Calculated properties

| Crystal | System | Functional | Remark | Core-level Zn 2p binding-energy shift (relative to its element's mean in the defect-free film) [eV] |
|---|---|---|---|---|
| underdense amorphous InGaZnO₄ of density 5.24 g/cm³ | Zn atom (neighbours O at 1.97, 2.00 and 2.04 Å; H at 1.63 Å; nearest metal Zn at 2.67 Å; 1.63 Å from the defect) at an O vacancy holding two H (charge +2; as one H on metal and a hydroxyl; the missing O was bonded to 2 In and 2 Zn; nearest metals Zn at 1.9 Å, Zn at 2.0 Å, In at 2.3 Å, In at 2.7 Å and Ga at 3.5 Å) | LAK ΔSCF on r2SCAN geometries | not checked against measurements; a learned potential made the glass; without the cell's charged background, about 0.2 eV higher per unit of positive charge | 0.66 |